First-principles data

1. α-cristobalite SiO2(101) with 4.9 single silanols per nm², band of the torsion of OH bonded to Si (one mode per cell) at the reacting site after the step O-H* + SiPh(OMe)3 → O-SiPh(OMe)2* + MeOH, 1.6 nm² cell: r2SCAN+rVV10 (remark: the product may have lower forms) participation of the named motion in the band 53 %
2. bare Ru(0001) surface, band of the rock of CH3 bonded to C (the 3rd highest in wavenumber of 4 such; 2 modes per cell) at the reacting site after the step AlMe2(OiPr) → AlMe(OiPr)* + Me*, simulation cell of 1.0 nm²: r2SCAN+rVV10 (remark: the product may have lower forms) participation of the named motion in the band 71 %
3. amorphous InGaZnO4 surface with 6.9 OH groups per nm², band of the wag of SiH2 bonded to N and O (mixed with the scissor of SiH2 bonded to N and O; one mode per cell) at the reacting site before the step O-SiH2(NEt2)* + H2O → O-SiH2(OH)* + HNEt2 (earlier: SiH2(NEt2)2 binds at O-H and loses NEt2 as HNEt2), simulation cell of 1.2 nm²: r2SCAN+rVV10 (remark: one small patch, and a learned potential made the glass) participation of the named motion in the band 48 %
4. β-Si3N4(0001) with surface densities of 6.0 nm⁻² for NH2 and 6.0 nm⁻² for NH, band of the bend of NH bonded to two Si (mixed with the torsion of NH2 bonded to Si; the 3rd highest in wavenumber of 3 such; one mode per cell) at the reacting site before the step N-HfCl3* + NH3 → N-HfCl2(NH2)* + HCl (earlier: HfCl4 binds at N-H and loses Cl as HCl), simulation cell of 1.5 nm²: r2SCAN+rVV10 participation of the named motion in the band 54 %
5. bare Mo(110), band of the up-and-down vibration of H bonded to three Mo (mixed with the in-plane vibration of H bonded to three Mo; one mode per cell) at the reacting site before the step Me* + H* → CH4 (earlier: CH4 dissociates at a bond to H), 1.1 nm² cell: r2SCAN+rVV10 participation of the named motion in the band 67 %
6. OH-terminated α-Al2O3(0001) with 15.3 bridging OH nm⁻², band of the bend of OH bonded to two Al (the 3rd highest in wavenumber of 4 such; one mode per cell) at the reacting site after the step O-H* + Si(nPr)Cl3 → O-Si(nPr)Cl2* + HCl, simulation cell of 1.4 nm²: r2SCAN+rVV10 (remark: the product may have lower forms) participation of the named motion in the band 74 %
7. GaN(10-10) (bare), band of the skeletal bend at N bonded to two C and Ga (mixed with the Ga-N stretch of N bonded to two C and Ga; skeletal bend at Ga bonded to four N; one mode per cell) at the reacting site after the step SiMe3(NMe2) → SiMe3* + NMe2*, simulation cell of 1.0 nm²: r2SCAN+rVV10 (remark: the product may have lower forms) participation of the named motion in the band 41 %
8. bare Ta(110), band of the bend of CH bonded to two C and two Ta (mixed with the bend of CH bonded to two C and Ta; C-C stretch of CH bonded to two C and Ta; the 4th highest in wavenumber of 9 such; 2 modes per cell) at the reacting site after the step RuCp2 → Ru(C5H5)* + C5H5*, 1.2 nm² cell: r2SCAN+rVV10 (remark: the product may have lower forms) participation of the named motion in the band 41 %